FePd<sub>2</sub>Ni<sub>5</sub> [I4/mmm], (100) surface plane, 7.3 Å film | PBEsol | work function 4.97 eV
Ca<sub>2</sub>Pd<sub>3</sub>, film with its surfaces parallel to the (110) planes, about 9 Å thick, with Sr for the outermost Ca | PBEsol | work function 3.21 eV
PtAuGa<sub>2</sub> [Pmc2<sub>1</sub>], (010) surface plane, 12.7 Å film | HSE06 | work function 4.53 eV
ZrGa<sub>2</sub>Al [I-4m2], (100) surface plane, 3.9 Å film | PBEsol | work function 4.16 eV
Pb<sub>5</sub>CdSe<sub>6</sub> [C2/m], (010) surface plane, 6.4 Å film | optPBE-vdW | work function 4.61 eV
YScCu2 [P4/mmm], (110) surface, 9.4 Å film | HISS | work function 3.40 eV
VRu<sub>2</sub>Zn [Fm-3m], (110) surface plane, 6.3 Å film | r²SCAN+SOC | work function 4.73 eV
Sr<sub>4</sub>SnP [P4/mmm], (101) surface plane, 8.7 Å film | r²SCAN | work function 1.87 eV
Nb<sub>8</sub>Au [I4/mmm], (110) surface plane, 6.8 Å film | HSE06 | work function 4.51 eV
Y<sub>3</sub>Co [Pnma], (100) surface plane, 3.4 Å film | MS1 | work function 2.74 eV
kotulskite (PdTe) [P6<sub>3</sub>/mmc], (10-10) surface plane, 14.4 Å film | SOGGA | work function 4.71 eV
CaMgCu [Pbcm], (100) surface plane, 5.7 Å film | vdW-DF2 | work function 1.83 eV
ordered NiTe<sub>0.5</sub>Se<sub>1.5</sub> [R-3m], ultrathin sheet, 1 layer | rVV10 | work function 4.92 eV
NiIn<sub>3</sub> [P4<sub>2</sub>/mnm], (100) surface plane, 6.8 Å film | r²SCAN | work function 4.13 eV
Pd3Te4 [R-3m], (10-11) surface, 10.5 Å film | r²SCAN | work function 4.78 eV
CaAu<sub>2</sub>Si<sub>2</sub>, film with its surfaces parallel to the (100) planes, about 11 Å thick | r²SCAN | work function 4.32 eV
Au<sub>2</sub>Cu<sub>3</sub>Al<sub>2</sub> [C2/m], (001) surface plane, 12.6 Å film | PBEsol | work function 4.32 eV
W3Mo2 [Fmmm], (010) surface, 4.5 Å film | PBEsol | work function 4.61 eV
Pd<sub>3</sub>CuZn [Cmcm], (001) surface plane, 8.1 Å film | TM | work function 4.92 eV
IrPdGe<sub>2</sub> [Pmn2<sub>1</sub>], (100) surface plane, 7.3 Å film | r²SCAN+SOC | work function 4.72 eV
RuCoCu [P-3m1], (10-10) surface, 4.5 Å film | PBEsol | work function 4.77 eV
YScTe [P4/nmm], (100) surface plane, 8.4 Å film | r²SCAN | work function 3.42 eV
Hf4TiC5, (100) film, about 7 Å thick ({310} on the underlying cubic axes) | r²SCAN | work function 3.59 eV
LaAg<sub>4</sub>Al<sub>2</sub> [I4/mmm], (100) surface plane, 7.0 Å film | r²SCAN+SOC | work function 3.86 eV